- amorphous InGaZnO4, O atom (bonded to 2 In, 1 Ga and 1 Zn; 3.12 Å from the defect) at an O vacancy (charge 0; the missing O was bonded to 1 In, 1 Ga and 1 Zn; nearest metals Ga at 1.7 Å, Zn at 1.8 Å, In at 2.4 Å, Zn at 3.2 Å and In at 3.4 Å): HSE06 on r²SCAN geometries (remark: such values missed their lab check; a learned potential made the glass) C_Q (e²qQ/h) of ¹⁷O -2.76 MHz
- amorphous indium-gallium oxide (1:1 In:Ga), O atom (bonded to 2 Ga; 3.60 Å from the defect) at an O vacancy holding one H (charge +1; as H on metal; the missing O was bonded to 3 In; nearest metals In at 2.0 Å, In at 2.1 Å, In at 2.5 Å, Ga at 3.2 Å and In at 3.5 Å): r2SCAN (remark: such values missed their lab check; a learned potential made the glass) C_Q (e²qQ/h) of ¹⁷O -5.32 MHz, EFG asymmetry parameter η 0.85
- amorphous indium gallium zinc oxide with an atomic ratio of In:Ga:Zn = 4:2:3, O atom (bonded to 1 In and 3 Zn at 1.93 to 2.32 Å), sample 4, generated by quenching, no defect introduced: r2SCAN (remark: such values missed their lab check; a learned potential made the glass) C_Q (e²qQ/h) of ¹⁷O 3.09 MHz, EFG asymmetry parameter η 0.87
- amorphous indium-zinc oxide (1:3 In:Zn), O atom (bonded to 1 In and 3 Zn; 3.59 Å from the defect) at interstitial H (charge -1; as H on metal; nearest metals Zn at 1.7 Å, Zn at 1.7 Å, Zn at 2.6 Å, In at 3.0 Å and Zn at 3.1 Å): r2SCAN (remark: such values missed their lab check; a learned potential made the glass; usually not the lowest form at this charge; includes a lasting rearrangement of the glass) C_Q (e²qQ/h) of ¹⁷O -3.05 MHz, EFG asymmetry parameter η 0.25